Calculated properties

Crystal; Symmetry; Case; Functional; Remark; Calculated band gap E_g [eV]
CsAlAsH; P3m1, No. 156; +0.8% biaxial strain in the (0001) plane; HSE06; -; 2.62
Y6Fe4AgAu; I4/mmm; -; HSE06; doubtful: it relaxed to a cell whose proportions differ from the given one's by over 8%; 0.00
MnNi₆; C2/m, No. 12; on the lattice of MnFe6; PBEsol+DMFT; -; 0.00
C8H4N2; P21/c; -; non-SCC DFTB+LJ (tight binding); -; 4.14
Mn₂CuCoSe₄; P4̄2m, No. 111; -; PBEsol; doubtful; 0.00
SrPtF₆; Fm3̄m, No. 225; -; vdW-DF3-opt1; -; 2.61
BaPbScNbO₆; R3, No. 146; -; HSE06; doubtful; 4.18
KTlO; C2/m, No. 12; +1.6% uniaxial strain along [100]; GW (G0W0@HSE06); -; 2.38